Y₄Pt₃Au [Pmm2, orthorhombic]; DFT-r2SCAN; N(EF) 0.65 per eV per atom
Ba₃Cu₂Sn₄ [C2/m, monoclinic]; DFT-r2SCAN; N(EF) 0.61 per eV per atom
Sr₃HfRuO₇ [I4mm, tetragonal]; DFT-r2SCAN; N(EF) 0.22 per eV per atom
Pd₈Se₂S [C2/m, monoclinic]; DFT-r2SCAN; N(EF) 0.50 per eV per atom
Pd [Im3̄m, cubic]; DFT-r2SCAN; N(EF) 1.23 per eV per atom
Ti₃PtO [I4/mcm, tetragonal]; DFT-r2SCAN; N(EF) 0.71 per eV per atom
CuAgIn [Ima2, orthorhombic]; DFT-r2SCAN; N(EF) 0.19 per eV per atom
LaPd6Pt6 [Immm]; DFT-r2SCAN; N(EF) 1.16 per eV per atom
Fe₃Pt [Fm3̄m, cubic]; DFT-r2SCAN; N(EF) 0.58 per eV per atom
Sc₃AgN [I4/mcm, tetragonal]; DFT-r2SCAN; N(EF) 0.80 per eV per atom
LaGe₂ [Cmmm, orthorhombic]; DFT-r2SCAN; N(EF) 0.53 per eV per atom
YRh₃C [Pm3̄m, cubic]; DFT-r2SCAN; N(EF) 0.093 per eV per atom